Computed values

## O6Tc2Th [Pnma, No. 62]
DFT-r2SCAN results
cell volume per atom: 12.4 Å3/atom

## KVO3 [Pbcm]
r2SCAN+rVV10 results
incompressibility: 37 GPa
experimental value: bulk modulus 84.7 GPa (single crystal, linear P-V fit, diamond-anvil single-crystal XRD)